{"compound": "CuSrRb₂Cl₅", "space_group": "Cmc2₁", "method": "r2SCAN+rVV10", "average electron effective mass [m_0]": 0.45}
{"compound": "C₁₃H₁₆N₂S", "space_group": "P1̄", "method": "r2SCAN+rVV10", "average electron effective mass [m_0]": 5.00}
{"compound": "OsSr₂KO₅", "space_group": "Immm", "method": "r²SCAN", "average electron effective mass [m_0]": 1.90}
{"compound": "BaCo3V2O8(OH)2", "space_group": "R-3m", "method": "r2SCAN+U", "average electron effective mass [m_0]": 13.00}
{"compound": "TaK₃Po₄", "space_group": "I4̄3m", "method": "r2SCAN+rVV10", "average electron effective mass [m_0]": 0.92}
{"compound": "C₂H₉NO₆P₂", "space_group": "P1̄", "method": "r2SCAN+rVV10", "average electron effective mass [m_0]": 0.77}
{"compound": "PuNaK₂F₈", "space_group": "I4/mmm", "method": "r²SCAN", "average electron effective mass [m_0]": 21.00}
{"compound": "ordered Rb₁.₅K₀.₅TcO₄", "space_group": "P3̄m1", "method": "r²SCAN", "average electron effective mass [m_0]": 4.30}
{"compound": "charge-disproportionated FeCaO₃", "method": "HSE06", "average electron effective mass [m_0]": 0.51}
{"compound": "AgFeSe₂O₆", "space_group": "Pna2₁", "method": "r2SCAN+U", "average electron effective mass [m_0]": 17.00}
{"compound": "Na3LiFeH6", "space_group": "R-3m", "method": "r²SCAN", "average electron effective mass [m_0]": 0.97}
{"compound": "FePCl₈", "space_group": "Pbcm", "method": "r2SCAN+U+rVV10", "average electron effective mass [m_0]": 34.00}
{"compound": "BaRuB₂O₆", "space_group": "R3̄", "method": "r²SCAN", "average electron effective mass [m_0]": 4.80}
{"compound": "CrCu₂Se₄", "space_group": "P4̄2m", "method": "r2SCAN+rVV10", "average electron effective mass [m_0]": 2.40}
{"compound": "C₇H₅NO₅Pb", "space_group": "P2₁/c", "method": "r2SCAN+rVV10", "average electron effective mass [m_0]": 3.00}
{"compound": "TbRbP₄O₁₂", "space_group": "P2₁/c", "method": "r²SCAN", "average electron effective mass [m_0]": 0.54}
{"compound": "VK₃O₄", "space_group": "I4̄2m", "method": "r²SCAN", "average electron effective mass [m_0]": 1.60}
{"compound": "BiNa₂Cs", "space_group": "Pmmn", "method": "r2SCAN+rVV10", "average electron effective mass [m_0]": 0.11}
{"compound": "BeRb₂Br₄", "space_group": "P2₁/m", "method": "r2SCAN+rVV10", "average electron effective mass [m_0]": 0.36}
{"compound": "C₁₁H₁₀CrO₃", "space_group": "P2₁/m", "method": "r2SCAN+rVV10", "average electron effective mass [m_0]": 2.80}
{"compound": "IrBi₂O₆", "space_group": "Pc", "method": "HSE06", "average electron effective mass [m_0]": 0.85}
{"compound": "V₄S₉Br₄", "space_group": "P4/nmm", "method": "r2SCAN+rVV10", "average electron effective mass [m_0]": 5.50}
{"compound": "LuKFr₂I₆", "space_group": "Fm3̄m", "method": "r2SCAN+rVV10", "average electron effective mass [m_0]": 1.10}
{"compound": "C₁₈H₁₀F₁₂I₂N₂", "space_group": "P1̄", "method": "r2SCAN+rVV10", "average electron effective mass [m_0]": 5.00}